Computed values

Compound, System, Theory, Remark, Result
a-HfO2 slab with 6.7 surface OH per nm², "reaction O-H* + HfCpCl3 → O-Hf(C5H5)Cl2* + HCl (HfCpCl3 = trichloro(cyclopentadienyl)hafnium) at a full inhibitor layer of (dimethylamino)trimethylsilane (bound by SiMe3(NMe2) + H* → SiC3H9* + C2H7N; 2.5 per nm²), 1.19 nm² periodic slab, gas held at 10 Pa", transition-state theory on ωB97M-V//r2SCAN+rVV10, "not checked against measurements; from a constrained structure, not a true saddle; one patch of a glass that a learned potential made; with estimated vibrations", Arrhenius activation energy of the surface reaction starting from the adsorbed state at 250 °C 1.34 eV; log10 of the reactive sticking probability at 250 °C -12.2
H-passivated 4H-SiC(0001) with one H atom per top-layer Si, "RuO4 adsorbed, supercell area of 0.98 nm²", r2SCAN+rVV10, on the hexagonally stacked one of this polytype's two terraces, harmonic adsorption entropy at 250 °C and 1 bar -129 J/(mol K)
bare W(110) surface, "reaction Hf(NMe2)4 → C8H23HfN4* + H* (by C-H scission; Hf(NMe2)4 = tetrakis(dimethylamido)hafnium) at a full inhibitor layer of (dimethylamino)dimethyl(3,3,3-trifluoropropyl)silane (bound by SiMe2(C2H4CF3)(NMe2) → SiC6H13NF3* + CH3*; 1.3 per nm²), less one molecule per cell,, 1.48 nm² periodic slab, gas held at 10 Pa", transition-state theory on optB88-vdW//r2SCAN+rVV10, not checked against measurements; with estimated vibrations, "log10(net TOF / s⁻¹) at 150 °C, without competing reactions 4.1; log10(net TOF / s⁻¹) at 250 °C, without competing reactions 4.1; log10(net TOF / s⁻¹) at 350 °C, without competing reactions 4.0"
bare Cu(111) surface, "RuO4 adsorbed on a full inhibitor layer of 1-octanethiol (bound by OctSH → C8H17S* + ½ H2; 6.1 per nm²), supercell area of 1.48 nm²", rev-vdW-DF2//r2SCAN+rVV10, not checked against measurements, E_ads of the molecule (negative = bound) -0.65 eV
α-cristobalite SiO2(101) with 4.9 Cl per nm², "bis(cyclopentadienyl)ruthenium adsorbed, 1.63 nm² cell, gas at 10 Pa", transition-state theory on ωB97M-V//r2SCAN+rVV10, not checked against measurements, "log10 of the equilibrium fractional coverage by the intact molecule at 250 °C, ignoring reactions -7.6"
wurtzite CoO(0001) with 5.7 bridging OH per nm² (a model of native cobalt oxide), "reaction Si(nPr)(OMe)3 → Si(nPr)(OMe)2* + OMe* (Si(nPr)(OMe)3 = trimethoxy(propyl)silane), supercell area of 1.40 nm²", r2SCAN+rVV10, -, dTS(Si–O) of the bond formed in the reaction 1.66 Å; dTS(O–Co) of the bond formed in the reaction 2.25 Å; Si–O separation at the saddle point for the bond that breaks 2.28 Å; TS imaginary frequency (lower bound) 125 cm-1
bare Ru(0001) surface, "triethylaluminium adsorbed on a full inhibitor layer of butanethiol (bound by BuSH → C4H9S* + ½ H2; 5.7 per nm²), supercell area of 1.57 nm²", r2SCAN+rVV10, not checked against measurements, E_ads of the molecule (negative = bound) -0.55 eV
bare C54-TiSi2(001), "reaction C6H9* + H2 → hexyne + H* at a full inhibitor layer of 3-hexyne (bound by hexyne → C6H9* + H*; 2.6 per nm²), 1.57 nm² cell, gas at 10 Pa", transition-state theory on optB88-vdW//r2SCAN+rVV10, r2SCAN+rVV10 missed its lab check on layers' densities and losses; the slab has a lower form, "Arrhenius activation energy of the surface reaction starting from the adsorbed state at 250 °C 0.67 eV; log10 of the surface reaction rate constant relative to the adsorbed state, k in s⁻¹, T = 250 °C 6.1; log10 of the reactive sticking probability at 250 °C -14.2"
"TiN(111), with a full layer of O in the places of the next N, and H on one O in three, carrying the product of Ru(chd)(CO)3 → Ru(chd)(CO)2* + CO", "reaction Ru(chd)(CO)2* + H2 → Ru(chd)(CO)(H2)* + CO, supercell area of 0.93 nm²", r2SCAN+rVV10, not checked against measurements, ΔE_rxn (separated reactants → adsorbed products) 1.23 eV; E(separated products) − E(separated reactants) 1.50 eV; desorption energy E_des of the gas-phase product 0.27 eV
β-Si3N4(0001) with 6.0 Si-H and 6.0 NH per nm², "reaction Si-H* + Ru(tmm)(CO)3 → Si-Ru(CO)3(tmm·H)* (Ru(tmm)(CO)3 = tricarbonyl(trimethylenemethane)ruthenium), 1.50 nm² cell", ωB97M-V//r2SCAN+rVV10, not checked against measurements, ΔE_rxn (separated reactants → adsorbed products) 0.18 eV
bare Mo(110) surface, "reaction [C4H12O3Si]* + Mo(CO)6 → [C4H12O3Si]Mo(CO)5* + CO at a full inhibitor layer of butyltrihydroxysilane (bound by Si(nBu)(OH)3 → SiC4H11O3* + ½ H2; 5.2 per nm²), less one molecule per cell,, supercell area of 1.54 nm²", r2SCAN+rVV10, "not checked against measurements; from a constrained structure, not a true saddle; the reference layer relaxed to a lower form", TS energy relative to separated reactants 4.50 eV; energy barrier with respect to the adsorbed state 4.97 eV
OH-terminated a-MoO3 (4.1 OH/nm²) as a model for molybdenum native oxide, "H2O adsorbed on a full inhibitor layer of pyridine (bound by pyridine → C5H4N* + H*; 2.0 per nm²), supercell area of 1.46 nm²", HSE06-D3(BJ)//r2SCAN+rVV10, r2SCAN+rVV10 missed its lab check on layers' densities and losses; a structure isn't fully relaxed; its electronic state is in doubt; one patch of a glass that a learned potential made, E_ads of the molecule (negative = bound) 0.05 eV
a-Al2O3 (F coverage: 7.2 nm⁻²), "reaction Ru(EtCp)2 → Ru(EtCp)* + EtCp* (Ru(EtCp)2 = bis(ethylcyclopentadienyl)ruthenium), 1.11 nm² periodic slab, gas held at 10 Pa", transition-state theory on HSE06-D3(BJ)//r2SCAN+rVV10, "r2SCAN+rVV10 missed its lab check on sticking probabilities; an unconfirmed saddle; crowded by its periodic images; one patch of a glass that a learned potential made; the product can fall back, so it assumes a further step that takes 1 s; the saddle may be that of another motion; the slab has a lower form; with estimated vibrations", "log10(net TOF / s⁻¹) at 150 °C, without competing reactions -37.7; log10(net TOF / s⁻¹) at 250 °C, without competing reactions -31.9; log10(net TOF / s⁻¹) at 350 °C, without competing reactions -29.0; log10(net TOF / s⁻¹) at 450 °C, without competing reactions -26.9"